r2SCAN+D3(BJ)-ATM predicts that CsAuBr6 [R-3] (remark: doubtful) has a direction-averaged optical dielectric constant of 6.978 and an isotropically averaged refractive index n(λ → ∞) of 2.642.
DFT-PBEsol gives HgTl2PbBr4 [C2/m] a transverse sound velocity v_t of the polycrystalline aggregate of 0.997 km s⁻¹ and a θ_D from the mean sound velocity of 104.3 K.
DFT (LDA) gives Fe3Co4Ge2 [P-3m1] (remark: doubtful: it includes the strain energy of another functional's geometry) an E_f of -0.15 eV atom⁻¹.
DFT-PBEsol predicts that wolframite-type magnesium tungsten oxide (+1.6% equibiaxial strain in (001), other strain components zero) has a strain energy per atom of 5.244 meV/atom and a direction-averaged in-plane stress σ_ip (positive for tension) of 4.577 GPa.
DFT (r2SCAN) gives PdPtH6 [R-3] a lowest zone-center optical phonon frequency (negative if imaginary) of 128.4 cm⁻¹.
rev-vdW-DF2 predicts that PtTeF2 [P21/m] has an electron band mass of 0.42 m₀.
HSE12s gives Ni2GeO4 [Fd-3m] (at 16 GPa) a total magnetic moment per atom of 0.57 μB/atom.
PET-OMat-S (machine-learned potential) gives LiCdPSe4 [I-4] an elastic stiffness c44 of 3.14 GPa, a polycrystalline Poisson's ratio ν (Hill average) of 0.396, a longitudinal wave speed c_L in a polycrystal of 2.603 km s⁻¹, a transverse sound velocity v_t of the polycrystalline aggregate of 1.082 km s⁻¹ and a θ_D from the mean sound velocity of 119.6 K.